Computed values

With PBEsol, we obtain for SiGe₂N₄ (P2₁/m) (under 12 GPa pressure) a calculated energy gap of 3.43 eV.
Calculations on C15 ZrMo2 (Fd-3m) (+1.6% uniaxial strain along [110], other dimensions held) with PBEsol yield a calculated energy gap of 0.00 eV. In the lab, unstrained ZrMo2 (Laves, Fd-3m) shows a band gap of 0 eV (a metal, no gap).
With mBJ, we obtain for ZnSnPAs (I212121) a calculated energy gap of 1.19 eV.
With LDA, we obtain for HfZrTi₂Se₈ (P3m1) (+2% (0001) biaxial strain) a calculated energy gap of 0.00 eV.
Calculations on HfNbN₂ (C2) with LDA yield a calculated energy gap of 0.00 eV.
With optB88-vdW, we obtain for CrTiCN (R3m) (-1% (0001) biaxial strain) a calculated energy gap of 0.00 eV.
With HSE06@PBE, we obtain for ZnSnO₂ (Pm) a calculated energy gap of 1.48 eV.
With GFN1-xTB (tight binding), we obtain for TaSi₃C₄ (Cm) (lattice parameters set to GeSi₃C₄ values) a calculated energy gap of 0.00 eV.